Crystal	Symmetry	Case	Method	WF [eV]
LaPdSb2	P4/nmm	(101) surface, ending in Sb over PdSb	r2SCAN+rVV10	4.48